Q: What does LDA on r²SCAN+rVV10 geometries give for a free-standing (100) film of 4 cation layers cut from tetragonal (P42/nmc) Hf0.5Zr0.5O2 (indexed on a 3.6 × 3.6 × 5.2 Å cell, Hf and Zr in alternate planes, bare) (remark: not checked against measurements)?
A: The energy of the parent bulk crystal relative to the bulk monoclinic (P21/c) phase is 84.5 meV per cation.

Task: estimate the PBEsol on r²SCAN+rVV10 geometries result for a free-standing (001) slab of polar orthorhombic (Pca21) HfO₂ with 3 cation layers (P_s along c, 1×2 surface mesh, O²⁻ added to and removed from the positive and negative faces respectively, 1 each per 52 Å² cell) (remark: not checked against measurements).
Answer: energy of the parent bulk crystal relative to the bulk monoclinic (P21/c) phase 60.0 meV per cation

Task: estimate the LDA on r²SCAN+rVV10 geometries result for a freestanding ZrO₂ membrane with (001) faces and 6 cation layers, derived from the tetragonal P42/nmc polymorph (indexed in a 3.6 × 3.6 × 5.2 Å basis, double-sided NH₃ adsorption, 2 per side per 26 Å² cell) (remark: not checked against measurements).
Answer: energy of the parent bulk crystal relative to the bulk monoclinic (P21/c) phase 54.7 meV per cation